Task: estimate the DFT-HSE06 result for the neutral fluorine interstitial (F$_{\mathrm{i}}$) in NbMoSeTe$_{3}$ [P3m1] (calculated in a cell of 24 atoms).
Answer: total magnetic moment per cell 1.609 Bohr magnetons, max. atomic spin moment m$_{s}$ 0.485 Bohr magnetons, N(E) within ~0.4 eV of E$_{F}$ 0.187 states/eV per atom and near-E$_{F}$ spin polarization -38.52 %

Task: estimate the mBEEF result for a rhenium dopant on an indium site (ReIn) in rh-In$_{2}$O$_{3}$ (substitution level 1/16) (remark: doubtful: the moment doesn't fit the electron count, so bands are partly filled on this k-mesh).
Answer: total magnetic moment per cell 2.965 Bohr magnetons and max. atomic spin moment m$_{s}$ 2.420 Bohr magnetons

Task: estimate the DFT-r2SCAN result for a phosphorus dopant on a carbon site (PC) (site 2 of 2) in AgC$_{2}$O$_{2}$ [P2$_{1}$/c] (P doping level: 6.25%).
Answer: total magnetic moment per cell 1 Bohr magnetons and max. atomic spin moment m$_{s}$ 0.185 Bohr magnetons

Q: What does r²SCAN+rVV10 give for a neutral Mg vacancy in Rb2MgMnF6 [Fm-3m] (40-atom cell)?
A: The total magnetic moment per cell is 18 Bohr magnetons and the max. atomic spin moment m$_{s}$ is 4.447 Bohr magnetons.